Computed values

transition-state theory on r2SCAN+rVV10 gives the reaction N-[C4H8O]* + HfCp(NMe2)3 → N-Hf(C5H5)(NMe2)2* + [C4H8O]NMe2* (HfCp(NMe2)3 = (cyclopentadienyl)tris(dimethylamido)hafnium) at a full inhibitor layer of butanal (bound by butanal → C4H8O*; 0.9 per nm²) on amorphous Si3N4 with 4.3 NH2 and 4.3 NH per nm² (1.16 nm² cell, gas at 10 Pa) (remark: not checked against measurements; a structure isn't fully relaxed; from a constrained structure, not a true saddle; its edge-sharing tetrahedra may be unusually reactive; one patch of a glass that a learned potential made; the final products' energy is unknown; the slab has a lower form; with estimated vibrations) a log10 of the site-normalised net rate (s⁻¹) at 150 °C, parallel reactions not considered of -58.4, a log10 of the site-normalised net rate (s⁻¹) at 250 °C, parallel reactions not considered of -48.0 and a log10 of the site-normalised net rate (s⁻¹) at 350 °C, parallel reactions not considered of -41.0.